At the HSE06 + SOC level, p-type carriers in LuBiO4 in P2/c shows a Seebeck coefficient (1e+18 cm⁻³ doping, 900 K) of 864 μV K⁻¹, a Seebeck coefficient (1e+19 cm⁻³ doping, 900 K) of 665 μV K⁻¹, a Seebeck coefficient (1e+20 cm⁻³ doping, 900 K) of 468 μV K⁻¹ and a Seebeck coefficient (1e+21 cm⁻³ doping, 900 K) of 276 μV K⁻¹.
At the HSE06 + SOC level, electrons in Sr2CaTe3 in P-3m1 shows a Seebeck coefficient (1e+18 cm⁻³ doping, 900 K) of -620 μV K⁻¹, a Seebeck coefficient (1e+19 cm⁻³ doping, 900 K) of -423 μV K⁻¹, a Seebeck coefficient (1e+20 cm⁻³ doping, 900 K) of -231 μV K⁻¹ and a Seebeck coefficient (1e+21 cm⁻³ doping, 900 K) of -80 μV K⁻¹.
According to HSE06 + SOC, p-type carriers in ordered Bi2Te2.5S0.5 in Cm has a Seebeck coefficient (1e+18 cm⁻³ doping, 900 K) of -5 μV K⁻¹, a Seebeck coefficient (1e+19 cm⁻³ doping, 900 K) of 16 μV K⁻¹ and a Seebeck coefficient (1e+21 cm⁻³ doping, 900 K) of 98 μV K⁻¹.
At the HSE06 + SOC level, p-type carriers in Zn4P6N12Te in I-43m shows a Seebeck coefficient (1e+18 cm⁻³ doping, 900 K) of 814 μV K⁻¹, a Seebeck coefficient (1e+19 cm⁻³ doping, 900 K) of 616 μV K⁻¹, a Seebeck coefficient (1e+20 cm⁻³ doping, 900 K) of 417 μV K⁻¹ and a Seebeck coefficient (1e+21 cm⁻³ doping, 900 K) of 215 μV K⁻¹.